Calculated properties

PdNi2Ag2In [P3m1] by SevenNet-l3i5 (machine-learned potential) => mean atomic volume 15.7 Å3/atom
iron silver oxide (FeAgO4) [No. 82], (100)-plane biaxial strain: +1.6% by HSE06 hybrid DFT => mean atomic volume 15.5 Å3/atom
C11b Cr2Al [I4/mmm], at 4 GPa by optB88-vdW => mean atomic volume 12.2 Å3/atom
Al2B2P3Sb [No. 8] by PBEsol+D3 => mean atomic volume 17.2 Å3/atom